Sc2FeRh5B2 (P4/mbm), Co substituting for Rh (14-fold site), 1 in 20 by GGA-PBEsol → DOS near EF (about ±0.4 eV) 0.470 states/eV per atom, spin polarisation in the vicinity of the Fermi level -19.04 %, total magnetization of the cell 17.21 μB, largest atomic spin magnetic moment 3.179 μB
FrKCl₂ (No. 166), neutral lithium interstitial defect, supercell size: 28 atoms, reference: pure elements by HSE (remark: doubtful: it includes the strain energy of another functional's geometry) → defect formation energy 1.7 eV